Calculations on AlH₅ (P2/m) with r2SCAN+rVV10 yield a theoretical direct gap Eg^dir of 2.83 eV.
With r²SCAN, we obtain for MoTi₂Zn (P4/mmm) an ε2 at 0.5 eV excluding the intraband (Drude) term of 74, an ε2 at 0.75 eV excluding the intraband (Drude) term of 31, an ε2 at 1 eV excluding the intraband (Drude) term of 21, an ε2 at 1.25 eV excluding the intraband (Drude) term of 20, an ε2 at 1.5 eV excluding the intraband (Drude) term of 24 and an ε2 at 2 eV excluding the intraband (Drude) term of 22.
With r²SCAN, we obtain for AlGa₂MnS₆ (C2/c) a largest on-site spin moment (sphere-integrated) of 3.67 μB.
With r²SCAN, we obtain for Ag₂AlAu₂InLi₂ (P4̄m2) a DOS at EF of 0.26 per eV per atom.
Calculations on InMg₂Rh₃ (Cmmm) with r²SCAN yield a magnitude of CQ(In) of 58.9 MHz and a frequency of the uppermost In NQR line of 9.31 MHz.
Calculations on BiLa₁₄Mg (P4/mmm) with r²SCAN yield a theoretical band gap of 0.00 eV.
Calculations on SbSe₃Y₄ (Cmmm) with r2SCAN+rVV10 yield a NN Y–Se separation of 2.85 angstrom and a NN Y–Sb separation of 3.00 angstrom.
Calculations on C13H12O4 (P21) with r2SCAN+rVV10 shifted to the HSE06 gap yield a nb(589 nm) of 1.67, a refractive index at 589 nm for light polarized at 6° to a of 1.71 and a refractive index at 589 nm nearly normal to the ab plane of 1.89.